{"compound": "BaLa2In3", "space_group": "P4/mmm", "method": "r2SCAN meta-GGA", "states at the Fermi level [per eV per atom]": 0.69}
{"compound": "monoclinic scandium niobium indium carbide Sc4Nb2In3C3", "space_group": "C2/c, #15", "method": "r2SCAN meta-GGA", "states at the Fermi level [per eV per atom]": 0.49}